{"compound": "LaAu4Ge2", "space_group": "Cmmm", "system": "(130) surface", "method": "r²SCAN", "surface energy [J/m²]": 0.83}
{"compound": "SrAu2Zn9", "space_group": "I41/amd", "system": "(321) surface", "method": "r²SCAN", "surface energy [J/m²]": 1.08}
{"compound": "cubic ordered Sn0.125Si0.875(111) slab", "space_group": "P-43m", "method": "r²SCAN", "remark": "may be polar", "surface energy [J/m²]": 1.42}
{"compound": "monoclinic La3Pd4Al7(001) slab", "space_group": "C2/m", "method": "r2SCAN+rVV10", "surface energy [J/m²]": 1.35}
{"compound": "monoclinic Tb5SiSe5(20-1) slab", "space_group": "C2/m", "method": "r2SCAN+rVV10", "surface energy [J/m²]": 0.79}
{"compound": "Gd2Tl3Sn3", "space_group": "Pmmm", "system": "(112) surface", "method": "r²SCAN", "surface energy [J/m²]": 0.51}
{"compound": "monoclinic Zn3Ga2Se6(10-2) slab", "space_group": "C2", "method": "r²SCAN", "surface energy [J/m²]": 0.44}
{"compound": "monoclinic Li2PbO3(110) slab", "space_group": "C2/c", "method": "r²SCAN", "surface energy [J/m²]": 0.78}